Calculated properties

## trigonal Ba2 In7 Mg12 (space group #147)
r2SCAN meta-GGA results
formation energy: -0.24 eV/atom

## orthorhombic As4 K2 Zn5 (space group #63)
r2SCAN meta-GGA results
formation energy: -0.45 eV/atom

## tetragonal Hf1 Nb1 Sn1 (space group #107)
r2SCAN meta-GGA results
formation energy: -0.26 eV/atom

## monoclinic Cs2 I4 In1 Na1 (space group #10)
r2SCAN+rVV10 results
formation energy: -1.33 eV/atom

## Cu5PS4Cl2 (space group Amm2)
r2SCAN meta-GGA results
formation energy: -0.40 eV/atom

## rhombohedral Br5 Li1 Na4 (space group #166)
r2SCAN+rVV10 results
formation energy: -1.78 eV/atom

## Sr2HgP2 (space group Cmc21)
r2SCAN+rVV10 results
formation energy: -1.01 eV/atom

## tetragonal Cl7 Cs3 Os1 (space group #127)
r2SCAN+rVV10 results
formation energy: -1.66 eV/atom

## TaVB4 (space group P6/mmm)
r2SCAN meta-GGA results
formation energy: -0.73 eV/atom

## EuYb2SbBr3 (space group P4/mmm)
r2SCAN+rVV10 results
formation energy: -1.85 eV/atom

## Sr4ZnGa2 (space group I4/mmm)
r2SCAN meta-GGA results
formation energy: -0.27 eV/atom

## monoclinic Ag2 Br6 Ge1 K2 (space group #12)
r2SCAN+rVV10 results
formation energy: -0.97 eV/atom